At the PET-OMat-S (machine-learned potential) level, Ce3Al [Pm-3m, No. 221] shows a formation energy of -0.16 eV per atom. Experimentally, Ce3Al (P63/mmc) has a formation enthalpy of -0.239 eV/atom (298 K).

At the optB86b-vdW level, BiAlO3 [R32, No. 155] (remark: doubtful: it includes the strain energy of another functional's geometry) shows a formation energy of -2.11 eV per atom.